DFT results

Formula & Case & Method & Remark & Result \\
\hline
V_O at a (100) 180° domain wall in tetragonal BaTiO3 & a and b fixed to the SrTiO3 lattice, q = +2, defect site (0, 0.5, 0.5) in the paraelectric reference cell, 65 Å² of wall per defect, wall kept planar as it moves & r²SCAN+rVV10 & not checked against measurements; uncorrected for its images' field, which can attract the wall & barrier for the wall to step through the defect (easier direction) 0.248 eV; barrier for the wall to step through the defect (harder direction) 0.279 eV; highest overall climb for the wall to pass the defect (easier direction) 0.337 eV; highest overall climb for the wall to pass the defect (harder direction) 0.337 eV \\
Gd-for-Hf substitution at the (100)-plane 180° ferroelectric domain wall in o-phase (Pca2_1) Hf0.5Zr0.5O2 & with the tetragonal pattern reversed and the polar layers in register, cations ordered in planes that alternate along c, charge -1, defect at (0, 0, 0) of the non-polar parent's cell, one defect per 51 Å² of wall, wall moving with oxygen crossing the cation plane & r²SCAN on r²SCAN+rVV10 geometries & not checked against measurements; uncorrected for its images' field, which can attract the wall & barrier for the wall to step through the defect (easier direction) 0.010 eV; barrier for the wall to step through the defect (harder direction) 0.211 eV; highest overall climb for the wall to pass the defect (easier direction) 0.311 eV; highest overall climb for the wall to pass the defect (harder direction) 0.325 eV \\
Ta in place of Hf paired with N in place of O at the 180° domain wall on (010) in polar orthorhombic (Pca21) HfO2 & wall propagation by O passage through the cation plane, tetragonal mode flipped with zero polar-layer shift (local Pbca stacking), total defect charge 0, sites (0, 0, 0) and (0.25, -0.25, -0.25) of the nonpolar prototype cell, 3-fold O site, areal pair density 1/(53 Å²) & r²SCAN+rVV10 & not checked against measurements & barrier for the wall to step through the defect (easier direction) 0.862 eV; barrier for the wall to step through the defect (harder direction) 1.224 eV; highest overall climb for the wall to pass the defect (easier direction) 0.862 eV; highest overall climb for the wall to pass the defect (harder direction) 1.260 eV; barrier for the same area of wall without the defect 0.826 eV \\
Zr in place of Hf at the 180° domain wall on (100) in polar orthorhombic (Pca21) Hf0.5Zr0.5O2 & with the tetragonal pattern kept and the polar layers in register, cations ordered in planes that alternate along c, charge 0, defect at (0, 0, 0) of the non-polar parent's cell, one defect per 51 Å² of wall, wall moving with oxygen staying in its cation tetrahedron & r²SCAN on r²SCAN+rVV10 geometries & not checked against measurements; the fixed cell favours places midway through a step; depends on the cell's width & barrier for the wall to step through the defect (easier direction) 0.236 eV; barrier for the wall to step through the defect (harder direction) 0.237 eV; highest overall climb for the wall to pass the defect (easier direction) 0.299 eV; highest overall climb for the wall to pass the defect (harder direction) 0.302 eV \\
Ti dopant on the Zn sublattice at the (21-30)-plane 180° domain wall in wurtzite ZnO & an IDB* broken by a kink at every 2.5 cells, which steps forward by shifting these kinks along, carrying one defect of charge +2 on every 89 Å² of wall & HSE06 on r²SCAN+rVV10 geometries & not checked against measurements; uncorrected for its images' field, which can attract the wall & barrier for the wall to step through the defect (easier direction) 0.256 eV; barrier for the wall to step through the defect (harder direction) 0.262 eV; highest overall climb for the wall to pass the defect (easier direction) 0.632 eV; highest overall climb for the wall to pass the defect (harder direction) 0.634 eV \\
Lu in place of Ga at the 180° domain wall on (21-30) in wurtzite GaN & an IDB* with a kink every 2½ cells, whose step moves those kinks, charge 0, one defect per 87 Å² of wall & PBEsol on r²SCAN+rVV10 geometries & not checked against measurements & barrier for the wall to step through the defect (easier direction) 0.857 eV; barrier for the wall to step through the defect (harder direction) 0.867 eV; highest overall climb for the wall to pass the defect (easier direction) 1.192 eV; highest overall climb for the wall to pass the defect (harder direction) 1.252 eV; barrier for the same area of wall without the defect 1.095 eV \\
Ti-for-Hf substitution at the (010)-plane 180° ferroelectric domain wall in o-phase (Pca2_1) HfO2 & defect of charge 0 at (0, 0, 0) in paraelectric parent coordinates, one per 53 Å² of Pbca-like wall, tetragonal pattern inverted, polar layers unshifted, oxygen traversing the cation plane as the wall advances & LDA on r²SCAN+rVV10 geometries & not checked against measurements & barrier for the wall to step through the defect (easier direction) 0.718 eV; barrier for the wall to step through the defect (harder direction) 0.749 eV; highest overall climb for the wall to pass the defect (easier direction) 0.881 eV; highest overall climb for the wall to pass the defect (harder direction) 0.888 eV; barrier for the same area of wall without the defect 0.840 eV \\
Si dopant on the Al sublattice at the (21-30)-plane 180° domain wall in wurtzite AlN & an IDB* broken by a kink at every 2.5 cells, which steps forward by shifting these kinks along, carrying one defect of charge +1 on every 123 Å² of wall & PBEsol on r²SCAN+rVV10 geometries & not checked against measurements; uncorrected for its images' field, which can attract the wall & barrier for the wall to step through the defect (easier direction) 1.562 eV; barrier for the wall to step through the defect (harder direction) 1.563 eV; highest overall climb for the wall to pass the defect (easier direction) 1.566 eV; highest overall climb for the wall to pass the defect (harder direction) 1.630 eV \\